{"compound": "Ag1 Cu1", "space_group": "Pm-3m, No. 221", "method": "SCAN", "mean atomic volume [Å3/atom]": 14.2}
{"compound": "Al1 B4 N5", "space_group": "Imm2, No. 44", "method": "PBEsol", "mean atomic volume [Å3/atom]": 6.7}
{"compound": "Ta2N", "space_group": "P-31m", "method": "PBEsol", "mean atomic volume [Å3/atom]": 13.1}
{"compound": "ordered Sn0.5Ge0.125Si0.375", "space_group": "R3m, No. 160", "method": "optB86b-vdW", "mean atomic volume [Å3/atom]": 27.9}
{"compound": "RuCoAl", "space_group": "Cmcm", "method": "r2SCAN", "mean atomic volume [Å3/atom]": 12.9}
{"compound": "C1 N4 Si2", "space_group": "Aea2, No. 41", "system": "+1.2% uniaxial strain along [100]", "method": "r2SCAN", "mean atomic volume [Å3/atom]": 13.3}
{"compound": "Sc2ZrGaC", "space_group": "P4/mmm", "method": "PET-MAD-S 1.6 (machine-learned potential)", "mean atomic volume [Å3/atom]": 17.8}
{"compound": "Ni1 P2 Y1", "space_group": "I-4m2, No. 119", "method": "HSE06", "mean atomic volume [Å3/atom]": 16.4}